Q: What does PBEsol ΔSCF on r2SCAN+rVV10 geometries give for a surface Zr atom (bonded to 6 O, and to F of the adsorbate; 1.5 Å below the adsorbate-free surface's top heavy atom) beside intact adsorbed ClF3 on hydroxylated m-ZrO2(-111) at a bridging OH coverage of 4.5 nm⁻² (surface concentration Γ = 0.75 nm⁻²) (remark: its lab check passed, but had no case like this; its calibration, in a metal, may not carry over; at best metastable, as a reacted form is lower; less sure for a transition metal in a compound)?
A: The Zr 3d5/2 BE (vs. E_vac of the adsorbate-free surface, one-point calibration to experiment) is 185.75 eV.